First-principles data

formula  case  functional  remark  O 1s binding energy shift in the initial-state approximation, relative to the O mean in the pristine film [eV]  initial-state O 1s core-level shift (CLS) from the same atom's binding energy in the pristine structure [eV]
amorphous Ga-Zn oxide (Ga:Zn = 1:1)  O atom (bonded to 2 Ga and 1 Zn; to 2 Ga without the defect; 3.07 Å from the defect) at interstitial H (charge -1; as H on metal; nearest metals Zn at 1.6 Å, Ga at 2.6 Å, Zn at 2.6 Å, Zn at 3.0 Å and Ga at 3.1 Å)  DFT-r2SCAN  not checked against measurements; a learned potential made the glass; usually not the lowest form at this charge; without the cell's charged background, about 0.2 eV higher per unit of positive charge; with the core hole its sign may differ  -0.31  0.24
amorphous In-Ga mixed oxide with a molar In-to-Ga ratio of 3:1  O atom (bonded to 2 In and 1 Ga; 2.70 Å from the defect) at an O vacancy (charge +2; the missing O was bonded to 2 In and 1 Ga; nearest metals In at 2.4 Å, In at 2.5 Å, Ga at 3.0 Å, In at 3.2 Å and Ga at 3.4 Å)  DFT-r2SCAN  not checked against measurements; a learned potential made the glass; without the cell's charged background, about 0.2 eV higher per unit of positive charge; with the core hole its sign may differ  -0.17  0.05
amorphous phase of InGaZnO4 (3 K/ps quench)  O atom (bonded to 1 Ga and 2 Zn; 3.39 Å from the defect) at an O vacancy holding two H (charge 0; as two H on metals; the missing O was bonded to 3 Ga; nearest metals Ga at 1.6 Å, Ga at 2.1 Å, Ga at 2.8 Å, Ga at 2.9 Å and Zn at 3.3 Å)  DFT-r2SCAN  not checked against measurements; a learned potential made the glass; includes a lasting rearrangement of the glass; with the core hole its sign may differ  -0.70  -0.41
amorphous InGaZnO_x (In/Ga/Zn molar ratio 2/1/1)  O atom (bonded to 1 In, 1 Ga and 1 Zn; 3.05 Å from the defect) at an O vacancy (charge 0; the missing O was bonded to 1 In and 2 Ga; nearest metals Ga at 1.6 Å, Ga at 1.6 Å, In at 2.1 Å, Zn at 3.2 Å and In at 3.2 Å)  DFT-r2SCAN  not checked against measurements; a learned potential made the glass; with the core hole its sign may differ  -0.05  -0.18
amorphous In-Ga-Zn oxide (In:Ga:Zn = 1:3:6)  O atom (bonded to 1 Ga and 2 Zn; 3.08 Å from the defect) at an O vacancy (charge 0; the missing O was bonded to 1 Ga and 3 Zn; nearest metals Zn at 1.4 Å, Zn at 1.6 Å, Zn at 2.0 Å, Ga at 2.5 Å and Zn at 2.9 Å)  DFT-r2SCAN  not checked against measurements; a learned potential made the glass; with the core hole its sign may differ  -0.38  -0.06
amorphous InGaZnO_x (In/Ga/Zn molar ratio 5/1/6)  O atom (neighbours Zn at 1.87 Å (which has 4 O), In at 2.03 Å (5 O), In at 2.14 Å (6 O); 2.9 Å from the defect) at an O vacancy (charge +2; the missing O was bonded to 2 In and 1 Ga; nearest metals In at 2.2 Å, Ga at 2.5 Å, Zn at 3.2 Å, Zn at 3.3 Å and In at 3.3 Å)  DFT-r2SCAN  not checked against measurements; a learned potential made the glass; includes a lasting rearrangement of the glass; without the cell's charged background, about 0.2 eV higher per unit of positive charge; with the core hole its sign may differ  -0.17  -0.52
amorphous In-Zn mixed oxide with a molar In-to-Zn ratio of 5:1  O atom (bonded to 3 In and 1 Zn; 3.84 Å from the defect) at interstitial H (charge -1; as a hydroxyl; nearest metals Zn at 2.5 Å, In at 2.6 Å, In at 2.8 Å, In at 2.9 Å and In at 2.9 Å)  DFT-r2SCAN  not checked against measurements; a learned potential made the glass; it may ionize in a larger cell; metals trap two of the electrons, and in HSE06 such forms are almost never as stable as charge +1; includes a lasting rearrangement of the glass; without the cell's charged background, about 0.2 eV higher per unit of positive charge; with the core hole its sign may differ  0.19  -0.08
amorphous In-Zn mixed oxide with a molar In-to-Zn ratio of 1:1  O atom (bonded to 2 In and 2 Zn; 3.55 Å from the defect) at an O vacancy (charge 0; the missing O was bonded to 4 In; nearest metals In at 1.9 Å, In at 2.1 Å, In at 2.2 Å, In at 2.4 Å and Zn at 3.5 Å)  DFT-r2SCAN  not checked against measurements; a learned potential made the glass; it may ionize in a larger cell; with the core hole its sign may differ  -0.15  0.09
amorphous In-Ga mixed oxide with a molar In-to-Ga ratio of 1:2  O atom (bonded to 2 In and 2 Ga; 3.77 Å from the defect) at an O vacancy holding one H (charge -1; as H on metal; the missing O was bonded to 2 In and 2 Ga; nearest metals Ga at 1.9 Å, Ga at 2.4 Å, In at 2.5 Å, In at 2.6 Å and In at 2.7 Å)  DFT-r2SCAN  not checked against measurements; a learned potential made the glass; metals trap two of the electrons, and in HSE06 such forms are almost never as stable as charge +1; without the cell's charged background, about 0.2 eV higher per unit of positive charge; with the core hole its sign may differ  0.02  0.05
amorphous In-Ga-Zn oxide (In:Ga:Zn = 3:1:2)  O atom (bonded to 3 In and 1 Zn; 3.95 Å from the defect) at an O vacancy holding one H (charge +1; as H on metal; the missing O was bonded to 2 In, 1 Ga and 1 Zn; nearest metals In at 2.0 Å, In at 2.2 Å, Ga at 2.3 Å, Zn at 2.9 Å and Ga at 3.3 Å)  DFT-r2SCAN  not checked against measurements; a learned potential made the glass; without the cell's charged background, about 0.2 eV higher per unit of positive charge; with the core hole its sign may differ  0.03  -0.07
amorphous In-Ga-Zn oxide (In:Ga:Zn = 3:1:1)  O atom (bonded to 2 In and 2 Ga; 2.57 Å from the defect) at an O vacancy (charge +2; the missing O was bonded to 4 In; nearest metals In at 2.4 Å, Ga at 2.4 Å, In at 2.6 Å, In at 2.7 Å and In at 2.7 Å)  DFT-r2SCAN  not checked against measurements; a learned potential made the glass; the structure isn't a minimum in HSE06; without the cell's charged background, about 0.2 eV higher per unit of positive charge; with the core hole its sign may differ  0.46  0.35
amorphous InGaZnO_x (In/Ga/Zn molar ratio 4/2/3)  O atom (of a hydroxyl; neighbours Zn at 1.98 Å (which has 4 O), In at 2.17 Å (5 O), In at 2.58 Å (5 O); H at 0.982 Å; 0.98 Å from the defect) at interstitial H (charge +1; as a hydroxyl; nearest metals Zn at 2.5 Å, In at 2.6 Å, In at 2.9 Å, In at 3.1 Å and Ga at 3.2 Å)  DFT-r2SCAN  not checked against measurements; a learned potential made the glass; without the cell's charged background, about 0.2 eV higher per unit of positive charge; with the core hole its sign may differ  1.19  1.54
amorphous InGaZnO_x (In/Ga/Zn molar ratio 1/3/2)  O atom (neighbours Ga at 1.83 Å (which has 4 O), Zn at 1.92 Å (4 O), Zn at 1.92 Å (4 O); 3.5 Å from the defect) at an O vacancy (charge 0; the missing O was bonded to 2 In and 1 Ga; nearest metals Ga at 1.6 Å, In at 1.7 Å, In at 2.2 Å, Zn at 2.7 Å and Ga at 2.7 Å)  DFT-r2SCAN  not checked against measurements; a learned potential made the glass; with the core hole its sign may differ  -0.37  -0.96
amorphous InGaZnO_x (In/Ga/Zn molar ratio 1/1/2)  O atom (bonded to 1 In, 1 Ga and 1 Zn; 3.62 Å from the defect) at an O vacancy holding one H (charge -1; as H on metal; the missing O was bonded to 1 In, 1 Ga and 2 Zn; nearest metals Zn at 2.1 Å, In at 2.3 Å, Zn at 2.3 Å, Ga at 2.5 Å and Ga at 3.4 Å)  DFT-r2SCAN  not checked against measurements; a learned potential made the glass; metals trap two of the electrons, and in HSE06 such forms are almost never as stable as charge +1; includes a lasting rearrangement of the glass; without the cell's charged background, about 0.2 eV higher per unit of positive charge; with the core hole its sign may differ  -0.15  -0.51
amorphous InGaZnO_x (In/Ga/Zn molar ratio 1/2/1)  O atom (bonded to 2 In and 1 Ga; 2.85 Å from the defect) at an O vacancy holding one H (charge -1; as H on metal; the missing O was bonded to 3 In and 1 Ga; nearest metals Ga at 2.3 Å, In at 2.3 Å, In at 2.4 Å, In at 2.5 Å and Zn at 3.1 Å)  DFT-r2SCAN  not checked against measurements; a learned potential made the glass; it may ionize in a larger cell; metals trap two of the electrons, and in HSE06 such forms are almost never as stable as charge +1; includes a lasting rearrangement of the glass; without the cell's charged background, about 0.2 eV higher per unit of positive charge; with the core hole its sign may differ  -0.44  0.04
amorphous In-Zn oxide (In:Zn = 1:2)  O atom (bonded to 1 In and 3 Zn; 3.46 Å from the defect) at an O vacancy holding one H (charge -1; as H on metal; the missing O was bonded to 2 In and 2 Zn; nearest metals Zn at 1.9 Å, Zn at 2.0 Å, In at 2.2 Å, In at 2.4 Å and Zn at 3.3 Å)  DFT-r2SCAN  not checked against measurements; a learned potential made the glass; it may ionize in a larger cell; metals trap two of the electrons, and in HSE06 such forms are almost never as stable as charge +1; without the cell's charged background, about 0.2 eV higher per unit of positive charge; with the core hole its sign may differ  0.14  0.04
amorphous InGaZnO_x (In/Ga/Zn molar ratio 1/4/1)  O atom (bonded to 1 In and 2 Ga; 3.01 Å from the defect) at an O vacancy holding one H (charge -1; as H on metal; the missing O was bonded to 1 In and 2 Ga; nearest metals Ga at 1.4 Å, In at 1.9 Å, Ga at 2.1 Å, In at 3.4 Å and Ga at 3.5 Å)  DFT-r2SCAN  not checked against measurements; a learned potential made the glass; metals trap two of the electrons, and in HSE06 such forms are almost never as stable as charge +1; without the cell's charged background, about 0.2 eV higher per unit of positive charge; with the core hole its sign may differ  -0.34  -0.37
amorphous InGaZnO_x (In/Ga/Zn molar ratio 3/2/1)  O atom (bonded to 2 In, 1 Ga and 1 Zn; 2.51 Å from the defect) at interstitial H (charge +1; as a hydroxyl; nearest metals In at 2.6 Å, Ga at 2.6 Å, In at 2.8 Å, In at 3.1 Å and In at 3.1 Å)  DFT-r2SCAN  not checked against measurements; a learned potential made the glass; includes a lasting rearrangement of the glass; without the cell's charged background, about 0.2 eV higher per unit of positive charge; with the core hole its sign may differ  -0.53  -0.14
amorphous In-Ga-Zn oxide (In:Ga:Zn = 4:1:1)  O atom (bonded to 3 In and 1 Zn; 2.82 Å from the defect) at interstitial H (charge -1; as a hydroxyl; nearest metals In at 2.4 Å, Zn at 2.5 Å, In at 2.5 Å, In at 2.8 Å and In at 2.9 Å)  DFT-r2SCAN  not checked against measurements; a learned potential made the glass; metals trap two of the electrons, and in HSE06 such forms are almost never as stable as charge +1; includes a lasting rearrangement of the glass; without the cell's charged background, about 0.2 eV higher per unit of positive charge; with the core hole its sign may differ  -0.03  -0.38
amorphous InGaZnO_x (In/Ga/Zn molar ratio 10/1/1)  O atom (bonded to 3 In; 3.32 Å from the defect) at an O vacancy holding one H (charge -1; as H on metal; the missing O was bonded to 4 In; nearest metals In at 1.7 Å, In at 1.9 Å, In at 2.2 Å, In at 3.1 Å and In at 3.7 Å)  DFT-r2SCAN  not checked against measurements; a learned potential made the glass; it may ionize in a larger cell; metals trap two of the electrons, and in HSE06 such forms are almost never as stable as charge +1; without the cell's charged background, about 0.2 eV higher per unit of positive charge; with the core hole its sign may differ  -0.14  -0.14
amorphous In-Zn mixed oxide with a molar In-to-Zn ratio of 1:5  O atom (bonded to 2 In and 2 Zn; 2.83 Å from the defect) at an O vacancy holding two H (charge +2; as one H on metal and a hydroxyl; the missing O was bonded to 3 In; nearest metals In at 2.1 Å, In at 2.2 Å, In at 2.9 Å, Zn at 3.5 Å and In at 3.6 Å)  DFT-r2SCAN  not checked against measurements; a learned potential made the glass; without the cell's charged background, about 0.2 eV higher per unit of positive charge; with the core hole its sign may differ  0.33  0.24
amorphous InGaZnO_x (In/Ga/Zn molar ratio 1/1/4)  O atom (bonded to 3 Ga; 2.83 Å from the defect) at an O vacancy (charge +2; the missing O was bonded to 1 In, 1 Ga and 2 Zn; nearest metals Zn at 1.7 Å, Zn at 2.1 Å, Ga at 2.3 Å, In at 2.7 Å and Zn at 3.1 Å)  DFT-r2SCAN  not checked against measurements; a learned potential made the glass; without the cell's charged background, about 0.2 eV higher per unit of positive charge; with the core hole its sign may differ  0.60  0.51
amorphous InGaZnO_x (In/Ga/Zn molar ratio 2/1/3)  O atom (bonded to 1 In and 3 Zn; 2.98 Å from the defect) at interstitial H (charge -1; as a hydroxyl; nearest metals Zn at 2.4 Å, Zn at 2.6 Å, In at 2.7 Å, In at 2.7 Å and Zn at 2.8 Å)  DFT-r2SCAN  not checked against measurements; a learned potential made the glass; it may ionize in a larger cell; metals trap two of the electrons, and in HSE06 such forms are almost never as stable as charge +1; includes a lasting rearrangement of the glass; without the cell's charged background, about 0.2 eV higher per unit of positive charge; with the core hole its sign may differ  -0.08  -0.37
amorphous Ga-Zn mixed oxide with a molar Ga-to-Zn ratio of 1:2  O atom (bonded to 1 Ga and 3 Zn; 2.58 Å from the defect) at an O vacancy holding one H (charge -1; as H on metal; the missing O was bonded to 4 Zn; nearest metals Zn at 1.6 Å, Zn at 1.8 Å, Zn at 1.9 Å, Zn at 2.1 Å and Zn at 2.9 Å)  DFT-r2SCAN  not checked against measurements; a learned potential made the glass; it may ionize in a larger cell; metals trap two of the electrons, and in HSE06 such forms are almost never as stable as charge +1; without the cell's charged background, about 0.2 eV higher per unit of positive charge; with the core hole its sign may differ  -0.20  -0.21